[HSE06-D3(BJ)//r2SCAN+rVV10] OH-terminated a-SiO2, 4.1 OH/nm², etch step (*O)3Si(OH) + HCl(g) → (*O)2SiCl(OH) + *OH (HCl breaking the Si-O back bond), reactant-state bonds at one Si centre: r(Si–O) = 1.60/1.63/1.64/1.64 Å, cell area = 1.45 nm² (remark: r2SCAN+rVV10 missed its lab check on barriers; one patch of a glass that a learned potential made; one site of one small amorphous model; the surface is metastable, as it has a lower form): E(TS) − E(adsorbed state) = 1.41 eV, energy of the TS referenced to the separated reactants = 1.03 eV, reverse activation energy = 1.56 eV
[optB88-vdW//r2SCAN+rVV10] Si(100)-(2×1), with one H on each dimer atom, reaction Si-H* + MoOF4 → Si-F* + MoHOF3, 1.18 nm² cell (remark: r2SCAN+rVV10 missed its lab check on barriers; an electron probably moves on adsorption): surface reaction barrier starting from the adsorbed state = 0.82 eV